formula	space group	method	G-modulus [GPa]	tensile modulus [GPa]
STe8	C2, #5	r²SCAN	10	24
Ge2Nb3Zr	I4mm, #107	PBEsol	67	178